First-principles data

reaction SiH2OC(CH3)(CHC(CH3)(O))* → acac* + SiH2* on Sc/Si-terminated ScSi(010) (axes c < a < b), acac: acetylacetonate / rev-vdW-DF2 (remark: the program warned about an electronic state) / O-Si distance in the transition state (breaking bond) 2.16 Å / magnitude of the transition state's imaginary frequency (rigid slab) 197 cm-1 / net Bader charge on the adsorbate in the transition state -1.90 e / zero-point correction to the forward barrier -0.04 eV